{"compound": "zinc-blende CdTe", "space_group": "F-43m", "system": "Cl on Te's site next to Na on Cd's site, charge 0, C3v symmetry", "method": "r²SCAN", "remark": "the cell may be too small", "bond length r(Cl–Na) at the defect centre (64-site cell, one-point Brillouin-zone sampling) [Å]": 2.691, "net integrated spin magnetization [Bohr magnetons]": 0}